Simulation summary

Q: What does r2SCAN meta-GGA give for PdSe (space group P6₃/mmc) (remark: doubtful: it includes the strain energy of another functional's geometry)?
A: The energy difference ΔE with respect to the P42/m phase is 94.13 meV atom⁻¹.